FeGeS (#14) was studied in r2SCAN shifted to the HSE06 gap, where its refractive index at long wavelengths equals 4.03, its electronic permittivity equals 16.2, its refractive index at 589 nm equals 5.02, its birefringence at long wavelengths equals 0.249, its birefringence at 589 nm equals 0.652 and its onset of direct absorption at 1 per μm equals 1.54 eV.

NbRh2Zn (#59) was studied in r²SCAN, where its mean Bader charge (Nb) equals 1.40 e, its mean Bader charge (Rh) equals -0.81 e and its mean Bader charge (Zn) equals 0.21 e.

Within r2SCAN+U, Li4Co2OF7 (#7) is found to have an electrons per atom (filled shells, Co 3d) of 7.0, a band centre from the valence band top (filled shells, Co 3d) of -3.35 eV, an electrons per atom (filled shells, O 2p) of 5.1, a band centre from the valence band top (filled shells, O 2p) of -2.46 eV, an electrons per atom (filled shells, F 2p) of 5.8 and a band centre from the valence band top (filled shells, F 2p) of -3.92 eV.

Within r²SCAN, Ti4Cu3Au (#99) (remark: metallic, and in good metals electrons carry most of the heat) is found to have a bulk over shear modulus of 2.31, a longitudinal sound speed of 5.38 km/s, a transverse sound speed of 2.82 km/s, a mean sound speed of 3.15 km/s, a Debye temperature of 382 K and a minimum lattice thermal conductivity of 1.0 W/(m K).

Within r²SCAN, tricesium phosphate (#62) is found to have a shear modulus of 13.2 GPa, a Young's modulus of 34.7 GPa, a Poisson ratio of 0.32, a density of 4.63 g/cm³, a hydrostatic bulk modulus of 31.2 GPa and a universal anisotropy index of 0.28.

Within HSE06, Ca2BiPdO6 (P21/c) is found to have a calculated band gap of 0.00 eV.

Within r2SCAN+U, LiWO3 (#12) is found to have a nearest neighbours (W–O) of 1.89 Å and a nearest neighbours (Li–O) of 1.95 Å.

YZn2In (#51) was studied in r²SCAN (remark: elastically unstable), where its elastic constant (C11) equals 108 GPa, its elastic constant (C12) equals 67.0 GPa, its elastic constant (C13) equals 43.0 GPa, its elastic constant (C22) equals 125 GPa, its elastic constant (C23) equals 45.9 GPa and its elastic constant (C33) equals 112 GPa.